We ran DLPNO-CCSD(T)/CBS//B3LYP-D4 plus ωB97M-V/SMD solvation on the aqueous hydrolysis of the Si-O bond of the silicon cluster model SiH2(SiH3)-OH (3 further explicit waters, in pure water, an alternative to the lowest path found, direct path with no adduct) (remark: this method missed its lab check) and found that its Gibbs energy barrier at 25 °C (largest rise from the reactants or any minimum reached first) is 108.9 kJ/mol.
We ran LC-ωPBE-D3(BJ)/SMD//B3LYP-D4 on the aqueous cleavage of the Si-N bond of Si(SiH3)3-NHSiH3 (a cluster model of silicon-rich nitride) by water (helped by H3PO4) (3 further explicit waters, etchant at 1 mol/L, direct path with no adduct) (remark: this method missed its lab check; ωB97M-V's Si-N barriers are far below those from measured etch rates) and found that its Gibbs energy barrier at 25 °C (largest rise from the reactants or any minimum reached first) is 36.5 kJ/mol and its log10 of the Eyring rate per bond in s⁻¹ (25 °C, 1 mol/L of etchant) is 6.4.
We ran ωB97M-V/SMD//B3LYP-D4 on the aqueous cleavage of the Si-Si bond of SiF3-Si(SiH3)2GeH3 (a cluster model of SiGe) by HF2⁻ (3 further explicit waters, etchant at 1 mol/L, associative path) (remark: this method missed its lab check) and found that its Gibbs energy barrier at 25 °C (largest rise from the reactants or any minimum reached first) is 28.0 kJ/mol and its log10 of the Eyring rate per bond in s⁻¹ (25 °C, 1 mol/L of etchant) is 7.9.
When the Ge–Ge bond-breaking reaction of N(CH3)4⁺/OH⁻ with GeH2(OH)-GeH3, a cluster model for germanium, in water (3 further explicit waters, etchant at 1 mol/L, its parts already together, associative path) is calculated with ωB97M-V/SMD//B3LYP-D4 (remark: this method missed its lab check; ωB97M-V's barriers for Ge and SiGe are far above those from measured etch rates), the Gibbs energy barrier at 25 °C (largest rise from the reactants or any minimum reached first) is 69.6 kJ/mol and the log10 of the Eyring rate per bond in s⁻¹ (25 °C, 1 mol/L of preassociated etchant) is 0.6.